Calculated properties

## polar orthorhombic (Pca21) Hf0.5Zr0.5O2 with La on 6.25% of the cation sites and Ta on 6.25% of the cation sites, (001) film at -2% biaxial strain, one quasi-random Hf14Zr14La2Ta2O64 cell
r²SCAN+rVV10 results
mean Bader charge of La: 2.14 e
mean Bader charge of Hf: 2.72 e
mean Bader charge of Zr: 2.68 e
mean Bader charge of Ta: 3.03 e
mean Bader charge of O: -1.34 e

## antipolar Pbca phase of HfO2 with La and Nb substituted on 3.12% and 3.12% of the cation sites, respectively, cell and ions relaxed to zero stress, single Hf30LaNbO64 SQS cell
r²SCAN+rVV10 results
mean Bader charge of La: 2.15 e
mean Bader charge of Hf: 2.73 e
mean Bader charge of Nb: 2.88 e
mean Bader charge of O: -1.36 e